When Al₂CO in P4̄m2 is calculated with DFT (PBEsol), the hole mass (harmonic mean over directions) is 0.690 m_e, the shear modulus (Hill average) is 92.19 GPa, the Young's modulus (Hill average) is 230.9 GPa, the elastic constant C11 is 325.7 GPa and the elastic constant C12 is 80.67 GPa.

We ran AK13 on Zn₅S₂SeTe₂ in R3m and found that its hole mass (harmonic mean over directions) is 0.417 m_e.

We ran DFT (PBEsol) on Cs₄BeAs₂ in R3̄m and found that its hole mass (harmonic mean over directions) is 1.065 m_e, its shear modulus (Hill average) is 6.52 GPa, its Young's modulus (Hill average) is 16.94 GPa, its elastic constant C11 is 24.17 GPa and its elastic constant C12 is 11.35 GPa.

When MgGa₂Te₃Se in P1 is calculated with MS1, the hole mass (harmonic mean over directions) is 0.401 m_e and the energy of mixing from MgGa2Te4 and MgGa2Se4 in the I-4 structure is 8.543 meV/atom.

We ran N12 on BiPSe₂I₂ in Pm and found that its hole mass (harmonic mean over directions) is 0.921 m_e.

We ran r2SCAN-L on Ca₂LaTaO₆ in R3̄ and found that its hole mass (harmonic mean over directions) is 3.021 m_e.

When NaAlP₂Se₃S₃ in P1 is calculated with r2SCAN+D3(BJ) (remark: doubtful), the hole mass (harmonic mean over directions) is 1.140 m_e.

We ran r2SCAN meta-GGA on Al₂B₆N₅P₃ in P3m1 and found that its hole mass (harmonic mean over directions) is 0.358 m_e.

When Fr2CdH4 in I4/mmm is calculated with HSE06 hybrid DFT (remark: doubtful), the hole mass (harmonic mean over directions) is 1.296 m_e.

When Ti₂Pt₂GeSi in R3m is calculated with DFT-LDA, the hole mass (harmonic mean over directions) is 0.719 m_e.

When Cs₄Au₂PSb in Amm2 is calculated with r2SCAN meta-GGA, the hole mass (harmonic mean over directions) is 1.034 m_e.

We ran r2SCAN+rVV10 on InAl4N5 in R-3m and found that its hole mass (harmonic mean over directions) is 0.827 m_e.

We ran DFT (PBEsol) on Mg₂SiGeO₆ in C2/m (remark: doubtful: two programs disagree under PBEsol) and found that its hole mass (harmonic mean over directions) is 2.019 m_e.

We ran r2SCAN+D3(BJ)-ATM+SOC on Rb₂BaThTe₄ in P2/m and found that its hole mass (harmonic mean over directions) is 0.577 m_e.

We ran r2SCAN meta-GGA on GeSnO₃ in R3̄c and found that its hole mass (harmonic mean over directions) is 1.298 m_e.

When ZnCd2HgSe4 in Cm is calculated with HSE06 hybrid DFT, the hole mass (harmonic mean over directions) is 0.273 m_e and the energy of mixing from CdHgSe2 and ZnCdSe2 in the Cm structure is 6.059 meV/atom.

When Sr₄SeTeS₂ in Cmmm is calculated with HISS+SOC, the hole mass (harmonic mean over directions) is 0.438 m_e, the shear modulus (Hill average) is 29.95 GPa, the Young's modulus (Hill average) is 73.70 GPa, the highest zone-centre vibration of the computed cell is 203.5 cm⁻¹, the energy of mixing from Sr4SeTe3 and Sr4SeS3 in the Cmmm structure is 51.90 meV/atom and the Poisson's ratio (Hill average) is 0.230.

We ran optPBE-vdW on SiSbSe₃ in R3̄ and found that its hole mass (harmonic mean over directions) is 0.544 m_e and its highest zone-centre vibration of the computed cell is 516.3 cm⁻¹.

We ran r2SCAN meta-GGA on HgZn₂CdSSe₃ in Cm and found that its hole mass (harmonic mean over directions) is 0.218 m_e, its highest zone-centre vibration of the computed cell is 270.0 cm⁻¹ and its energy of mixing from HgZn3SSe3 and HgCd3SSe3 in the Cm structure is 7.111 meV/atom.

We ran DFT-LDA on Ca₃BrCl₅ in Amm2 (remark: doubtful) and found that its hole mass (harmonic mean over directions) is 3.121 m_e.

When AgCd₂AlSe₄ in I4̄2m is calculated with DFT (PBEsol), the hole mass (harmonic mean over directions) is 0.279 m_e, the shear modulus (Hill average) is 16.83 GPa, the Young's modulus (Hill average) is 45.92 GPa, the elastic constant C11 is 71.31 GPa and the elastic constant C12 is 49.77 GPa.

We ran WC on MgZn4Se4Te in Imm2 (remark: doubtful) and found that its hole mass (harmonic mean over directions) is 0.293 m_e.

When HfH2SeS in C2/m is calculated with rVV10 (remark: doubtful), the hole mass (harmonic mean over directions) is 0.287 m_e.

When AgAl3As2Se2 in P-4m2 is calculated with r2SCAN+D3(BJ)-ATM, the hole mass (harmonic mean over directions) is 0.419 m_e.

We ran r2SCAN meta-GGA on Li₂GeS₃ in Cc (remark: doubtful) and found that its hole mass (harmonic mean over directions) is 0.873 m_e.

We ran HSE06 hybrid DFT on SnGe₇Si₄ in P1 and found that its hole mass (harmonic mean over directions) is 0.129 m_e and its energy of mixing from Ge2Si and Sn2Si in the Imma structure is 11.94 meV/atom.

When Rb₂CP₂ in C2/m is calculated with DFT (PBEsol) (remark: doubtful), the hole mass (harmonic mean over directions) is 1.263 m_e.

We ran DFT (PBEsol) on Rb₂PbSe₂O₈ in R3̄m and found that its hole mass (harmonic mean over directions) is 2.771 m_e, its shear modulus (Hill average) is 17.30 GPa, its Young's modulus (Hill average) is 45.14 GPa, its elastic constant C11 is 62.15 GPa and its elastic constant C12 is 32.40 GPa.

When RbMg₄SbBi₂ in P4/mmm is calculated with r2SCAN+D3(BJ)-ATM, the hole mass (harmonic mean over directions) is 0.468 m_e.

When GdSc₃In₂N₆ in P3m1 is calculated with HSE06 hybrid DFT, the hole mass (harmonic mean over directions) is 0.409 m_e and the largest spin moment on one atom is 6.896 μB.

When RbAg2H2F in I4/mmm is calculated with optB88-vdW, the hole mass (harmonic mean over directions) is 0.257 m_e.

When YInSe2 in R3m is calculated with DFT-LDA, the hole mass (harmonic mean over directions) is 0.229 m_e.